Calculated properties

When Cs2PbZnO4 (space group #82) is calculated with r²SCAN, the m_h (∥ ab) is 2.8 m_e and the c-axis hole effective mass is 1.2 m_e. We ran r2SCAN+rVV10 on Li2CaPuCl8 (space group P-1) and found that its hole effective mass at 17° from [101] is 3.3 m_e, its hole effective mass at 9° from [10−1] is 12 m_e and its effective mass of holes at 11° to the ac-plane normal is 40 m_e. We ran r²SCAN on Ba3CaRuO6 (space group #167) and found that its m_h (∥ ab) is 7.8 m_e and its c-axis hole effective mass is 1.8 m_e. We ran r2SCAN+rVV10 on CsGdPo2 (space group #166) and found that its m_h (∥ ab) is 0.39 m_e and its c-axis hole effective mass is 2.4 m_e. When Cs2VF6 (space group #71) is calculated with r2SCAN+U, the hole effective mass along the a axis is 23 m_e. When Mn4FeO8 (space group #12) is calculated with r2SCAN+U, the valence-band hole effective mass at an angle of 9° to the reciprocal axis a* is 0.55 m_e, the hole mass along the b-axis is 1.7 m_e and the valence-band hole effective mass at an angle of 9° to c is 2.5 m_e. We ran r²SCAN on Hg2Zn2O2(SeO4)2·H2O (space group #57) and found that its hole effective mass along the a axis is 2.9 m_e, its c-axis hole effective mass is 6.2 m_e and its hole mass along the b-axis is 10 m_e. When La2ZnRuO6 (space group #11) is calculated with r²SCAN, the hole effective mass along the a axis is 3.3 m_e and the hole mass along the b-axis is 4.1 m_e. We ran r2SCAN+U+rVV10 on Ag2CoBr4 (space group #121) and found that its m_h (∥ ab) is 3.0 m_e and its c-axis hole effective mass is 2.3 m_e. When Hf2SnF11 (space group #72) is calculated with r²SCAN, the hole effective mass along the a axis is 8.1 m_e, the hole mass along the b-axis is 12 m_e and the c-axis hole effective mass is 13 m_e. We ran r2SCAN+U+rVV10 on NaMnInCl6 (space group #102) and found that its c-axis hole effective mass is 14 m_e. We ran r2SCAN+rVV10 on RbVS2 (space group #15) and found that its hole mass along the b-axis is 1.2 m_e and its effective mass of holes at 3° to the a-axis is 20 m_e. When C12H10N2 (space group #7) is calculated with r2SCAN+rVV10, the hole effective mass at 14° from [10−1] is 2.8 m_e, the hole effective mass at 21° from [101] is 6.2 m_e and the hole mass along the b-axis is 6.4 m_e. When SrAg2ZrF8 (space group #47) is calculated with r²SCAN, the hole mass along the b-axis is 7.1 m_e. When GeSbF5 (space group #1) is calculated with r2SCAN+rVV10, the hole effective mass at 11° from [1−11] is 4.2 m_e, the hole effective mass at 15° from [10−1] is 5.1 m_e and the hole effective mass at 14° from [111] is 9.3 m_e. When Y2CS (space group #160) is calculated with r²SCAN, the m_h (∥ ab) is 0.51 m_e and the c-axis hole effective mass is 1.2 m_e.